Computed values

Calculations on a neutral Vac_Ti center in rutile TiO2 (biaxially strained by -1% in the (001) plane, supercell of 48 atoms, oxygen-rich) with DFT (PBEsol) yield a formation energy E_f of 5.63 eV.
Calculations on a neutral H_i center in rock-salt TiN (Fm-3m) (32-atom cell, Ti-rich growth conditions) with DFT (PBEsol) (remark: doubtful: it includes the strain energy of another functional's geometry) yield a formation energy E_f of 2.11 eV.
With DFT (PBE), we obtain for a neutral O vacancy (next to 2 Hf and 1 Sn) in HfSnO4 (Cmmm) (24-atom cell, from the pure elements) a formation energy E_f of 4.53 eV.
With AM05, we obtain for a neutral Se_Mg center in Zn2MgS2Se (P3m1) (+1.5% biaxial epitaxial strain on (0001) (ordered-phase indexing), 24-atom simulation cell, elemental phases as reference) (remark: doubtful: it includes the strain energy of another functional's geometry) a formation energy E_f of 4.37 eV.
Calculations on a neutral Vac_In center (next to 3 As and 1 P) in GaIn2PAs2 (Cm) (36 atoms per supercell, pure elements as reference) with PET-OMat-S (machine-learned potential) yield a formation energy E_f of 3.13 eV.
Calculations on a neutral Mo vacancy (site 2 of 2) in NbWMo2Se8 (Pmm2) (24-atom cell, from the pure elements) with vdW-DF (remark: doubtful: it includes the strain energy of another functional's geometry) yield a formation energy E_f of 4.33 eV.
With DFT (PBEsol), we obtain for a neutral Ba vacancy (site 3 of 3) in Ba4Ta2O9 (P63/m) (30-atom cell, from the pure elements) a formation energy E_f of 8.54 eV.
Calculations on a neutral Al vacancy (site 2 of 2) in Al2B3N5 (Cm) (30-atom cell, from the pure elements) with r2SCAN+rVV10 (remark: doubtful: it includes the strain energy of another functional's geometry) yield a formation energy E_f of 7.40 eV.